Calculated properties

| Crystal | Space group | System | Theory | Remark | CBM depth below vacuum [eV] |
|---|---|---|---|---|---|
| In2SeS | P63mc | sheet, 1 layer | PBE+D3 | doubtful | 4.36 |
| P | - | Sb substituting for P in a sheet, 5.56% Sb | DFT (LDA) | doubtful | 4.78 |
| alpha-MgCl2 | - | 2D form, 4 layers | DFT (LDA) | - | 3.32 |
| ilmenite-type ZnSnO3 | R-3 | (0001) surface, 9.5 Å film | PBE+D3(BJ) | - | 5.14 |